Q: What does r2SCAN+U shifted to the HSE06 gap give for Cs$_{3}$FeF$_{6}$ in Fm$\bar{3}$m?
A: The refractive index at long wavelengths is 1.52, the electronic permittivity is 2.30, the refractive index at 589 nm is 1.53, the Abbe number is 64, the onset of direct absorption at 1 per μm is 6.36 eV and the calculated onset above band gap is 1.02 eV.

Q: What does r2SCAN shifted to the HSE06 gap+SOC give for K$_{2}$GaNpO$_{6}$ in Fm$\bar{3}$m?
A: The refractive index at long wavelengths is 2.18, the electronic permittivity is 4.77, the refractive index at 589 nm is 2.34, the onset of direct absorption at 1 per μm is 2.37 eV, the calculated onset above band gap is 0.01 eV and the onset of direct absorption at 10 per μm is 3.43 eV.

Task: estimate the r2SCAN+rVV10 shifted to the HSE06 gap result for Sr2ZnAs2 in Ibam.
Answer: refractive index at long wavelengths 2.95, electronic permittivity 8.69, refractive index at 589 nm 3.52, birefringence at long wavelengths 0.146, birefringence at 589 nm 0.238 and onset of direct absorption at 1 per μm 1.64 eV

Q: What does r2SCAN+U shifted to the HSE06 gap give for Mg30ZnCoO32 in P4/mmm?
A: The refractive index at long wavelengths is 1.70, the electronic permittivity is 2.90, the refractive index at 589 nm is 1.72, the birefringence at long wavelengths is 0.000, the birefringence at 589 nm is 0.000 and the Abbe number is 65.